CsCl-type LuHg in Pm-3m, r2SCAN structure; DFT-PBEsol; ballistic-limit conductance per cross-sectional area, current crossing the (001) plane 0.549 ×10¹⁵ S/m²; ballistic-limit conductance per cross-sectional area, current crossing the (110) plane 0.639 ×10¹⁵ S/m²; ballistic-limit conductance per cross-sectional area, current crossing the (111) plane 0.672 ×10¹⁵ S/m²
ZrCuSi in Pnma, r²SCAN geometry, b < a < c setting; r²SCAN+SOC; ballistic-limit conductance per cross-sectional area, current crossing the (001) plane 0.319 ×10¹⁵ S/m²; ballistic-limit conductance per cross-sectional area, current crossing the (100) plane 0.468 ×10¹⁵ S/m²; ballistic-limit conductance per cross-sectional area, current crossing the (010) plane 0.342 ×10¹⁵ S/m²; ballistic-limit conductance per cross-sectional area, current crossing the (110) plane 0.369 ×10¹⁵ S/m²; ballistic-limit conductance per cross-sectional area, current crossing the (101) plane 0.428 ×10¹⁵ S/m²; ballistic-limit conductance per cross-sectional area, current crossing the (011) plane 0.343 ×10¹⁵ S/m²